Calculated properties

w-BN (space group P63mc), -1% uniaxial strain along [1-100] by LDA => lowest zone-centre optic mode frequency (negative when imaginary) 474.8 cm^-1, mean electronic dielectric constant ε∞ 4.570; vs measured: unstrained BN (cubic, F-43m): electronic permittivity = 4.5 (300 K)